Q: What does r²SCAN+rVV10 give for the 4H-SiC(000-1) surface with every top C atom bearing one H, once 3.1 HF/nm² have been adsorbed (0.98 nm^2 surface supercell) (remark: a rebuilt layer, which a real surface needn't reach; from a provisional projection; on the hexagonally stacked one of this polytype's two terraces)?
A: The ICOHP(F-Si), mean for added F bonded to 1 Si is -8.91 eV and the avg. F-Si bond order from ICOBI, added F on 1 Si is 0.68.